Calculated properties

## BaYBSe4 (space group P21/m), I substituting for Se (site 1 of 3), 1 in 16
r2SCAN+D3(BJ)-ATM results
theoretical max. energy gap near E_F: 0.797 eV
theoretical electronic gap between occupied and empty levels: 0.797 eV

## Mg2STe (space group R3m), (11-20) surface, 6.4 Å film
PBEsol+SOC results
remark: doubtful: it includes the strain energy of another functional's geometry
γ_surf: 0.42 J m⁻²

## CdZn2STeSe (space group #8)
Stillinger-Weber (force field) results
bulk elastic modulus: 70 GPa

## ZrCd3(111) slab (space group #221), t_film = 10.0 Å
DFT (PBEsol) results
γ_surf: 1.18 J m⁻²

## InGa2AlS6(001) slab (space group #15), t_film = 6.2 Å
HSE06 hybrid DFT results
theoretical E_g (direct): 3.178 eV

## RuZn4 (space group #87)
rev-vdW-DF2 results
average DOS within approximately ±0.2 eV of the Fermi level: 0.406 states/eV per atom

## Pd5InSe (space group #123)
optB86b-vdW results
average DOS within approximately ±0.4 eV of the Fermi level: 0.434 states/eV per atom

## Ni10Al2Se3S (space group Amm2)
mBEEF results
average DOS within approximately ±0.4 eV of the Fermi level: 0.497 states/eV per atom

## TlSe-type InGaTe2 (space group I4/mcm), Si substituting for Ga, 1 in 8
DFT (PBEsol) results
ΔE_sub: 1.01 eV

## RaCd2As2 (space group #164), silicon incorporated on the arsenic sublattice, Si doping level: 25%
HSE06 hybrid DFT results
theoretical electronic gap between occupied and empty levels: 0.000 eV

## WMo2CrN4(11-20) slab (space group #187), t_film = 7.0 Å
HSE03+SOC results
remark: doubtful: it includes the strain energy of another functional's geometry
γ_surf: 2.52 J m⁻²

## SrPdP(100) slab (space group #109), t_film = 6.3 Å
DFT-LDA results
average DOS within approximately ±0.2 eV of the Fermi level: 0.705 states/eV per atom

## CaLa2Pd(110) slab (space group #62), t_film = 9.0 Å
DFT (PBEsol) results
γ_surf: 1.03 J m⁻²

## Al5N2PSbAs (space group #8)
OFR2 results
average DOS within approximately ±0.4 eV of the Fermi level: 0.170 states/eV per atom

## La8Ge5Sb (space group #82), neutral vacancy on the germanium sublattice (site 2 of 2), cell size N_atoms = 28
rev-vdW-DF2 results
average DOS within approximately ±0.4 eV of the Fermi level: 0.806 states/eV per atom

## Zr8Al4CN3 (space group #164), lead incorporated on the aluminum sublattice (site 2 of 2), 1/12 substitution
r2SCAN meta-GGA results
ΔE_sub: 0.30 eV